PBE run on EuF₆Zr (space group Fm3̄m, cubic) finished: net magnetic moment = 0.88 μB/atom
r2SCAN+U run on Br₃CoCs (space group P6₃/mmc, hexagonal) finished: spin polarisation of a current along its best direction = 0.0 %, largest altermagnetic splitting = 0.00 eV, mean altermagnetic splitting = 0.000 eV, lead of the best altermagnetic order over the best other = -0.5 meV per magnetic atom
r2SCAN run on B₄LuRe (space group Cmmm, orthorhombic) finished: net magnetic moment = 0.00 μB/atom
r2SCAN run on Ac₄C₂Cl₅ (space group C2/m, monoclinic) finished: net magnetic moment = 0.00 μB/atom
r2SCAN run on Cs2RbNa(O2)2 (space group C2) finished: density = 4.01 g/cm³, energy above competing phases = 61 meV/atom, cohesive energy = 2.91 eV/atom
a fit to the RPA's screening (on r2SCAN's bands) run on AlCsS₂ (space group P4̄3m, cubic) finished: inverse range of the screening = 1.12 Å⁻¹
G0W0 with the Bethe-Salpeter equation (from r2SCAN) run on CaK₂O₁₂P₄ (space group I4̄, tetragonal) (remark: estimated for the indirect exciton, with the direct one at 8.46 eV) finished: calculated optical gap by G0W0 and the Bethe-Salpeter equation = 8.32 eV
r2SCANh run on BaBi₂HfO₆ (space group R3, rhombohedral) finished: formation energy = -2.36 eV/atom
r2SCAN+rVV10 run on AgCuS₂ (space group I4̄2d, tetragonal) finished: density = 5.04 g/cm³, cohesive energy = 3.44 eV/atom, states at Fermi level = 0.73 per eV per atom
r2SCAN run on ThPa2Hf2P5 (space group R-3m) finished: mean linear thermal expansion at 300 K in the full quasi-harmonic approximation by r2SCAN = 7.7 10⁻⁶/K, share of the positive part of the expansion at 300 K that modes with a negative Grüneisen parameter cancel, by r2SCAN = 0.0 %
PBE run on TaNbB2 (space group I41md) finished: volume = 11.4 Å³/atom
r2SCAN run on Ca2Tb3Si3 (space group Cmcm) finished: density = 5.13 g/cm³, states at Fermi level = 0.228 per eV per atom
r2SCAN+rVV10 run on I₆PdPt₂ (space group P2₁/c, monoclinic) finished: density = 7.04 g/cm³, cohesive energy = 3.00 eV/atom
r2SCAN+U run on F₆Mn₂V (space group P3̄1m, trigonal) finished: formation energy = -2.93 eV/atom
r2SCAN run on BaPb₂Pd₂ (space group C2/m, monoclinic) finished: net magnetic moment = 0.00 μB/atom
HSE06 run on C₂CuN₂Na (space group P6₃/mmc, hexagonal) finished: calculated band gap = 3.51 eV
PBE0 run on AuBr₃Rb (space group C2/m, monoclinic) finished: formation energy = -0.95 eV/atom
r2SCAN+U run on Ba₂CoO₆Ta (space group C2/m, monoclinic) finished: density = 7.36 g/cm³, energy above competing phases = 37 meV/atom
r2SCAN run on EuP₄SrTh₂ (space group I4̄m2, tetragonal) finished: volume = 26.7 Å³/atom
r2SCAN+rVV10 run on CsNbS₃ (space group Cmc2₁, orthorhombic) finished: density = 3.86 g/cm³, energy above competing phases = -3 meV/atom, cohesive energy = 4.69 eV/atom
HSE06 run on ordered KSn₀.₅Ge₀.₅F₃ (space group R3, rhombohedral) finished: calculated band gap = 4.81 eV
HSE06 run on CsCuZn2Se3 (space group P2221) finished: calculated least direct gap = 2.76 eV, density = 5.13 g/cm³, energy above competing phases = 56 meV/atom
r2SCAN+U run on F₄H₂Mn (space group Fdd2, orthorhombic) finished: net magnetic moment = 0.00 μB/atom
r2SCAN+U run on Fe₂Li₃O₅ (space group P1̄, triclinic) finished: density = 4.01 g/cm³